DFT-HSE06 run on InGaZnO4 (indium gallium zinc oxide) (P2/m), Sn_In–V_Ga complex, Ga and Zn ordered in rows, charge -1, spin 1/2, on the In site with 6 O at a mean 2.19 Å, about C1 symmetry, nucleus: O with 2 Ga at 1.91 Å and 1 Zn at 1.99 Å, 2.59 Å from the atom with the most spin finished: isotropic ¹⁷O hyperfine constant A_iso = -7.28 MHz, anisotropic ¹⁷O hyperfine coupling constant b (A∥ = a + 2b) = -7.20 MHz, ¹⁷O quadrupolar coupling constant CQ = 4.79 MHz, electric field gradient asymmetry parameter = 0.62, N↑ − N↓ in the atom's Voronoi cell = 0.037 electrons, s-orbital spin population in the atom's PAW sphere = 0.001 electrons
ωB97X-D3(BJ) run on reactant complex of the gas-phase reaction HfCp2Cl2 + SiF(OH)(OSiH3)2 → Hf(OSiF(OSiH3)2)Cp2Cl + HCl, singlet; second reactant: a molecular model of a silanol beside a fluoride; surface modeled: silica finished: H-Cl bond distance (bond that forms during the reaction) = 2.24 Å, MBO of the H–Cl bond that forms in the reaction = 0.09
ωB97X-D3(BJ) run on gaseous InMe(tBu), name: (tert-butyl)(methyl)indium finished: vibrational zero-point energy = 4.226 eV
r2SCAN+rVV10 run on SiOₓ (amorphous, x = 1.75, cell formula Si40O70), reaction Si-O + HF → Si-F + H-O of one molecule with one Si-O bond, at one 1.62 Å bond picked as typical, with the attacked Si bonded to 4 O, and the leaving O to 2 Si at an angle of 135° to the bond (remark: barely checked against measurements; the glass is a bond-switching model; probably about 0.2 eV too low, to judge by coupled cluster on molecules; the attacked bond doesn't fully break; a higher saddle may lie on the way) finished: barrier height ΔE‡ relative to the infinitely separated molecule and glass = 0.98 eV, energy barrier relative to the most stable pre-reaction complex at the bond = 1.48 eV